Calculated properties

formula; symmetry; system; theory; remark; result
Ce_Al at the 180° (11-20) domain wall in wurtzite AlN; -; wall: armchair IDB, defect charge: +1, wall area per defect: 107 Å²; r²SCAN on r²SCAN+rVV10 geometries; "not checked against measurements; uncorrected for its images' field, which can attract the wall"; "defect–wall interaction energy, with attraction counted as positive 0.047 eV; absolute value of the defect energy difference between the two domains 0.000 eV"
InGaZnO4 with an amorphous structure; -; "In atom (neighbours O at 2.04, 2.14, 2.17 and 2.51 Å; H at 1.72 Å; nearest metal Zn at 3.09 Å; 1.72 Å from the defect) at an O vacancy holding one H (charge -1; as H on metal; the missing O was bonded to 2 In and 1 Zn; nearest metals In at 1.9 Å, Zn at 2.2 Å, In at 2.2 Å, Ga at 3.3 Å and Ga at 3.6 Å)"; HSE06 ΔSCF on r²SCAN geometries; "not checked against measurements; a learned potential made the glass; it may ionize in a larger cell; metals trap two of the electrons, and in HSE06 such forms are almost never as stable as charge +1; includes a lasting rearrangement of the glass; without the cell's charged background, about 0.2 eV higher per unit of positive charge"; In 3d core-level binding energy shift relative to the In average in the defect-free film -0.39 eV
Si(100)-(2×1), with one NH2 and one H on each dimer, and every NH2 on the same side of the row; -; "surface Si atom (bonded to 4 Si; 2.9 Å below the surface's top heavy atom; one of 8 alike)"; r²SCAN ΔSCF on r²SCAN+rVV10 geometries; -; "Si 2p3/2 photoelectron peak position on a vacuum-referenced binding-energy scale calibrated with one experimental line 103.11 eV; ΔEB(Si 2p3/2) relative to the substrate line -0.14 eV; initial-state contribution to the Si 2p3/2 core-level shift relative to the substrate peak -0.20 eV; relaxation contribution to the Si 2p3/2 chemical shift with respect to the substrate peak 0.06 eV"
NiLuB4; Pbam, No. 55; relaxed using the r2SCAN functional, c the shortest axis and b the longest; r²SCAN + SOC + Boltzmann transport with a constant relaxation time; "the same calculation in r2SCAN missed its lab check on Hall coefficients for a constant mean free path; the mean Hall coefficient's sign depends on the scattering that is assumed; so anisotropic that a polycrystal's value can lie far from the mean"; "295 K ordinary Hall coeff. (low field, B along a, − for electrons, + for holes) 0.044 ×10⁻¹⁰ m³/C; ordinary low-field Hall coefficient RH for B ∥ b at 295 K (negative for electrons) -0.323 ×10⁻¹⁰ m³/C; ordinary part of the weak-field Hall coefficient at 295 K for H//c (RH < 0 if electron-like) 3.93 ×10⁻¹⁰ m³/C; ordinary RH at 295 K (low-field limit, directional average, negative if electron-like) 1.22 ×10⁻¹⁰ m³/C"
ZB AlN containing 4.17% zinc and 2.08% tantalum (cation basis); -; cell and ions relaxed to zero stress, single Al45Zn2TaN48 SQS cell; r²SCAN+rVV10; not checked against measurements; a 4.385 Å
isolated neutral C–Hf atom pair; -; lowest state found, referenced to the free atoms; scalar-relativistic PBE0; "not checked against measurements; lacks spin-orbit coupling, which matters here"; "pair potential V(r) at r = 0.8 Å 119.8 eV; pair potential V(r) at r = 0.9 Å 68.82 eV; pair potential V(r) at r = 1 Å 39.19 eV; pair potential V(r) at r = 1.1 Å 21.44 eV; pair potential V(r) at r = 1.2 Å 10.80 eV; pair potential V(r) at r = 1.3 Å 4.312 eV"
the gas-phase ion-pair formation e⁻ + InBr3(py) → InBr2(py)⁺ + Br⁻ + e⁻; -; py: pyridine; PBE0-D3(BJ)//ωB97X-D3(BJ); not checked against measurements; Eth (thermochemical, 0 K) 6.50 eV
gaseous Ir(cod)Cp; -; cod: 1,5-cyclooctadiene; PBE0-D3(BJ); -; "dipole moment (magnitude) 0.90 D; energy of the highest occupied molecular orbital (HOMO) -5.67 eV; theoretical ΔE_HOMO-LUMO 5.48 eV; zero-point energy, E_ZPE 703.4 kJ mol⁻¹; standard absolute entropy, 298 K 456 J/(mol K)"
the reaction MoO(NH2)Cl2* → MoO(NH)Cl2* + H* on Mo/N-terminated β-Mo2N(001); -; -; harmonic transition-state theory on rev-vdW-DF2; this method missed its lab check on barriers; "200 °C forward rate constant, log10(k/s⁻¹) 0.5; 300 °C forward rate constant, log10(k/s⁻¹) 2.7; 400 °C forward rate constant, log10(k/s⁻¹) 4.3; log₁₀(k_−1/s⁻¹), reverse step, per site with θ = 1 for each reacting adsorbate, T = 300 °C 1.9"
MgO; Fm-3m; Ce on Mg's site, charge +2, no free-carrier scattering, 1e20 defects/cm³; HSE06 (partly with r²SCAN force constants) + T-matrix and Boltzmann transport; the same calculation in r2SCAN missed its lab check on dopants that give free carriers; LTC at 300 K with the defect modelled solely by its mass difference ΔM 43.6 W/mK
substitutional titanium (Ti_Zn) with additional hydrogen near the a-Al2O3/a-InGaZn4O7 heterointerface; -; 2.3 Å from interface 1 on the amorphous InGaZn4O7 side; HSE; "one site in one model; this method missed its lab check"; 47Ti isotropic hyperfine interaction at the main spin-bearing atom, charge state +2 29.0 MHz
Ti5Si3; P63/mcm; W migration by the vacancy mechanism, on Ti's site, paired with a vacancy of Ti; r²SCAN; -; "m_W, lowest-energy state 0.0 μ_B; relaxation volume in the lowest-energy state -7.2 Å³; nearest tungsten-titanium separation in the lowest-energy state 2.56 Å; nearest tungsten-silicon separation in the lowest-energy state 2.60 Å"
gaseous Fe(OH)(Me-amd)⁺; -; sextet, cation of: (N,N'-dimethylacetamidinato)(hydroxo)iron; ωB97X-D3(BJ); -; "net Hirshfeld charge on the Fe atom 0.67 e; Hirshfeld charge on the OH ligand -0.16 e; Hirshfeld charge on the N,N'-dimethylacetamidinato ligand 0.49 e; Hirshfeld spin population ρ_spin(Fe) 3.89; Hirshfeld Nα − Nβ for the hydroxo ligand 0.29; Hirshfeld spin population on the N,N'-dimethylacetamidinato ligand 0.82"
rhodium (Rh); Fm-3m, No. 225; isolated [100] wire in vacuum, 1.21 nm in diameter,, 32-atom repeat unit, axial transport at 300 K; RPBE on rescaled r²SCAN geometries; "not checked against measurements; functionals differ widely on its moments"; "G_ball (ΔEF = -0.2 eV) 20.0 G₀; G_ball (ΔEF = -0.1 eV) 16.3 G₀; G_ball (ΔEF = +0.1 eV) 18.6 G₀; G_ball (ΔEF = +0.2 eV) 19.9 G₀"
isolated neutral Cu–Ba atom pair; -; lowest state found, referenced to the free atoms; scalar-relativistic ωB97M-V; not checked against measurements; "pair potential V(r) at r = 1.3 Å 41.76 eV; pair potential V(r) at r = 1.4 Å 27.22 eV; pair potential V(r) at r = 1.5 Å 17.73 eV; pair potential V(r) at r = 1.6 Å 11.51 eV; pair potential V(r) at r = 1.8 Å 4.773 eV; pair potential V(r) at r = 2 Å 1.745 eV"
fragmentation of adsorbed SiH2Cl2 into adsorbed SiH2Cl and one chlorine adatom on the Si-terminated (111) face of C54 TiSi2 precovered with bromine at an areal density of 8.8 atoms/nm²; -; surface cell area 1.36 nm²; harmonic transition-state theory on optB88-vdW//rev-vdW-DF2; "the same calculation in rev-vdW-DF2 missed its lab check on clean surfaces' barriers; the surface itself rearranges; an adsorbed state may be short-lived; the layer has a lower arrangement that the search missed; counts from the reactant's rearranged layer; the top may be too high, as its layer is in a higher form than the reactant's; the search may have missed a lower arrangement of the layer; may include a further rebuilding of the surface; the layer is metastable; only an estimate, as no saddle converged"; log₁₀(k_−1/s⁻¹), reverse step, per site with θ = 1 for each reacting adsorbate, T = 300 °C -8.9
aqueous [Ni(C4H5NO4)(H2O)3]; -; "octahedral, triplet, ligand bound by 1 amine N and 2 carboxyl O; ligand, in any protonation state: iminodiacetate"; ωB97M-V/SMD//B3LYP-D4 with no outer waters; -; "Wiberg bond index (WBI) for Ni–O(carboxyl) 0.20; Wiberg bond order between nickel and the ligand's amine nitrogen 0.21; lowest Ni–OH2 Wiberg bond index 0.14; highest Wiberg bond index (WBI) between Ni and a coordinated water molecule 0.15"
the reaction (CH3)2NNH2* + O* → CH3N(CH2)NH2* + OH* on Ru(0001); -; -; r²SCAN+rVV10//rev-vdW-DF2; the same calculation in rev-vdW-DF2 missed its lab check; reaction barrier referenced to the separately adsorbed reactants 1.40 eV
Si-Ge bond breaking by OH⁻(aq) in SiGe modeled as a Si(GeH3)3-GeH3 cluster; -; 3 additional explicit H₂O, etchant at 1 mol L⁻¹, associative reaction path; LC-ωPBE-D3(BJ)/SMD//B3LYP-D4; this method missed its lab check; "free energy of the pre-reaction complex with respect to the isolated reactants at 25 °C 29.6 kJ mol⁻¹; G(TS1) − G(separated reactants) for Si–O formation at 25 °C 65.9 kJ mol⁻¹; free energy of intermediate 1 (adduct) at 25 °C with respect to the separated reactants 53.2 kJ mol⁻¹; ΔG(separated reactants → Int2) at 25 °C, with the bond cleaved and a new substituent on the central atom 55.0 kJ mol⁻¹; Gibbs energy ΔG of transition state 3 (hydrogen transfer step) with respect to infinitely separated reactants at 25 °C 57.8 kJ mol⁻¹; Gibbs free energy change from the separated reactants to the product complex at 25 °C -35.5 kJ mol⁻¹"
Mg_Si in IrSi(011) (Si termination, depth 4.5 Å); -; shortest axis b, longest axis c; r²SCAN+rVV10 on rescaled rev-vdW-DF2 geometries; "the same calculation in rev-vdW-DF2 missed its lab check on pure metals; a whole plane shifted sideways, so it may depend on the slab's size"; energy to replace one silicon atom with magnesium using the elemental solids as reservoirs 1.76 eV
bare Co(0001); -; "C atom (bonded to H, C and N, and to Co of the surface; one of 2 alike) of intact adsorbed pyrrole, coverage 1.19 per nm²"; r²SCAN ΔSCF on r²SCAN+rVV10 geometries; not checked against measurements; "core-level C 1s binding-energy shift (relative to C bonded to H, N and C in gaseous pyrrole, after adding the adsorbate-free surface's work function) -0.47 eV; initial-state part of the C 1s shift (relative to C bonded to H, N and C in gaseous pyrrole, after adding the adsorbate-free surface's work function) 2.65 eV; final-state (screening) part of the C 1s shift (relative to C bonded to H, N and C in gaseous pyrrole, after adding the adsorbate-free surface's work function) -3.12 eV"
amorphous In-Zn-O with In:Zn = 2:1; -; "Zn atom (neighbours O at 2.05, 2.11, 2.13, 2.13 and 2.15 Å; nearest metal In at 2.92 Å; 2.95 Å from the defect) at interstitial H (charge +1; as a hydroxyl; nearest metals Zn at 2.7 Å, In at 2.7 Å, In at 2.9 Å, Zn at 3.0 Å and In at 3.2 Å)"; r²SCAN; "such values missed their lab check; a learned potential made the glass"; "nuclear quadrupole coupling constant C_Q of ⁶⁷Zn 16.0 MHz; EFG tensor asymmetry 0.32"
β-silicon nitride; P63/m, No. 176; S replacing N (SN), N position 2c on the triad axis, defect with net charge +1; r²SCAN; -; "S self-force constant along the softest principal axis 6.6 eV/Å²; intermediate principal value of the onsite force-constant tensor Φii of the sulfur atom 29.8 eV/Å²; maximum principal value of the onsite force-constant tensor Φii of the sulfur atom 29.8 eV/Å²"
GaAuZr; P-6m2, No. 187; r2SCAN-relaxed structure; LAK + Boltzmann transport with a constant mean free path; not checked against measurements; "transverse orbital magnetoresistance ratio averaged over three axes for field times mean free path of 100 T nm 0.85 %; transverse orbital magnetoresistance ratio averaged over three axes for field times mean free path of 1000 T nm 45 %; longitudinal Lorentz-force magnetoresistance Δρ/ρ0 (three-axis mean, B × mean free path = 100 T nm) 0.31 %; longitudinal Lorentz-force magnetoresistance Δρ/ρ0 (three-axis mean, B × mean free path = 1000 T nm) 12 %"
Si3N4 on polar GaN surfaces; -; "N atom (bonded to 2 Si at 1.74 to 1.76 Å and 1 Ga at 1.90 Å; 3.0 Å from the defect's centre; 1.1 Å into the amorphous Si3N4 from the interface at the Ga face (0001) of GaN) at an N vacancy (charge +1; 1.4 Å into the GaN from the interface at the Ga face (0001) of GaN) in a stack"; r²SCAN ΔSCF on HSE06 geometries; "atoms' shifts narrowly missed their lab check; one small model of the interface"; N 1s core-level shift relative to the same atom in the defect-free structure 0.44 eV
monoclinic hafnium oxide; P21/c, No. 14; Bi replacing Hf (BiHf), M_tot = 0 μ_B at q = +1, M_tot = 1 μ_B at q = 0; HISS; "one charge is never the lowest (negative U); such barriers missed their lab check, and real ones can be far lower"; "classical electron capture barrier at charge +1 from the configuration coordinate diagram 1.27 eV; Marcus activation energy for electron capture by the defect in charge state +1 1.34 eV"
non-crystalline In–Ga–Zn oxide with [In]:[Ga]:[Zn] = 2:1:1; -; "O atom (bonded to 1 In, 1 Ga and 1 Zn; 2.46 Å from the defect) at interstitial H (charge -1; as H on metal; nearest metals Zn at 1.5 Å, Ga at 2.1 Å, In at 2.6 Å, In at 3.2 Å and Ga at 3.5 Å)"; HSE06 on r²SCAN geometries; "such values missed their lab check; a learned potential made the glass; usually not the lowest form at this charge"; ¹⁷O quadrupolar coupling constant C_Q 4.03 MHz
3C-silicon carbide; -; Ge replacing C (GeC), uncharged; HSE06 (partly with r²SCAN force constants) + T-matrix; not checked against measurements; ν_res for phonon scattering 5.2 THz
wurtzite CdSe; P63mc; Y on Cd's site; r²SCAN+rVV10; -; Bader charge of the Y atom in charge state +1 1.95 e
reaction 2 AlH3(N(CH3)3)(g) + Rh(CH2CHCH2)(CO)2(g) → RhAl(s) + AlH2(CH2CHCH2)(g) + 2 N(CH3)3(g) + 2 CO(g) + 2 H2(g); -; -; CCSD(T) with measured sublimation enthalpies and rev-vdW-DF2's formation energy of the solid; -; heat of reaction at 298 K (ΔH) -0.67 eV
the aqueous equilibrium [Mn(OH)3(H2O)]⁻ ⇌ [Mn(OH)4]²⁻ + H⁺; -; -; ωB97M-V/C-PCM//B3LYP-D4 with no outer waters and a literature proton hydration energy; the same calculation in ωB97M-V/SMD missed its lab check; acid ionization constant (pK_a) at 25 °C 18.6
Cu2O(100) with 5.6 bridging OH per 100 Å² (model for the native oxide on copper); -; "reaction Ru(EtCp)2 → C14H17Ru* + H* (by C-H scission; Ru(EtCp)2 = bis(ethylcyclopentadienyl)ruthenium) at a full inhibitor layer of acetic acid (bound by AcOH + OH* → C2H3O2* + H2O; 5.6 per nm²), lateral cell area 1.43 nm², under 10 Pa of gas"; transition-state theory on r²SCAN+rVV10; "not checked against measurements; a higher saddle may lie on the way; other bonds change too; with estimated vibrations"; "Ea(from adsorbed state, 250 °C) in the Arrhenius rate law 2.60 eV; log10 of the prefactor of the reaction from the adsorbed state in s⁻¹ at 250 °C 14.0; log10 of the surface reaction rate constant relative to the adsorbed state, k in s⁻¹, T = 250 °C -11.0; log kb (base 10, backward reaction, s⁻¹) at 250 °C 6.5; log10 of the gross forward rate per site in s⁻¹ at 250 °C, not corrected for the reverse reaction -20.1"